First-principles data

crystal & symmetry & case & method & remark & result \\
\hline
Au & - & (001) slab, about 10 Å thick & LDA & - & density of states within about 0.2 eV of the Fermi level 0.293 states/eV per atom \\
orthorhombic TaNb2CN2 & #71 & neutral Nb vacancy defect (Vac_{Nb}), 30-atom cell, from the pure elements & optB88-vdW & doubtful: it includes the strain energy of another functional's geometry & formation energy 0.67 eV \\
orthorhombic TaNbAsP(010) surface & #44 & 6.8 Å film & vdW-DF-cx & - & work function 4.80 eV \\
rock-salt SnTe(001) surface & - & 12.8 Å film & SCAN & doubtful: it includes the strain energy of another functional's geometry & surface energy 0.16 J/m2 \\
wurtzite CdTe(11-20) surface & #186 & 9.2 Å film & r²SCAN+D4 & doubtful: it includes the strain energy of another functional's geometry & surface energy 0.31 J/m2 \\
rock-salt BaS & Fm-3m & neutral Ba vacancy, 32-atom cell & r²SCAN & - & net spin moment of the cell 1.987 μB; largest spin moment on one atom 0.174 μB \\
orthorhombic MnFeCo2P2 & #31 & - & GGA-PBE & - & net magnetic moment 0.83 μB/atom \\
orthorhombic LaScTa2O8 & #21 & - & SevenNet-l3i5 (machine-learned potential) & - & formation energy -3.15 eV/atom \\